formula & symmetry & system & theory & volume [Å3/atom] \\
\hline
Mg4SnGe & P4/mmm & - & LDA & 23 \\
wurtzite Si0.5Ge0.5 & - & +2.4% biaxial strain in the (0001) plane & r²SCAN & 22 \\
Sn4PtIr & P4/mmm & +0.8% biaxial strain in the (001) plane & GGA-PBEsol & 22 \\
HfTe & I4_1md & - & LDA+SOC & 22 \\
MoV3 & C2/m & - & HSE06 & 14 \\
NiCo2Ta & P4/mmm & - & GGA-PBEsol & 12 \\
ZnPbO2 & Pnma & at 8 GPa & r2SCAN+SOC & 14 \\
InGaAsN & P3m1 & - & PET-OMat-S (machine-learned potential) & 20 \\